Simulation summary

normal Si-Si bond close to the Si(001)/SiO$_2$ interface in model 2, 1.9 Å into the Si from interface 1, total charge 0, reaction: Si-Si + NH3 → Si-NH2 + H-Si by HSE (remark: one path at one site in one model; an end point may not be fully relaxed; more than one step, with one saddle converged; not checked against measurements) -> energy of the transition state relative to the neutral site alone and NH3 in the gas 2.18 eV
V_O near the interface of SiO$_2$ on Si$_{0.5}$Ge$_{0.5}$(001), Si$_{0.5}$Ge$_{0.5}$ lattice-matched in plane to Si, 0.9 Å into the Si0.5Ge0.5 from interface 1, total charge 0, reaction: among the atoms of Si-Si + NH3, a step that breaks N-H and forms Si-H by r2SCAN+rVV10 (remark: one path at one site in one model; a more direct path may be much lower; not checked against measurements) -> energy of the transition state relative to the neutral site alone and NH3 in the gas -0.15 eV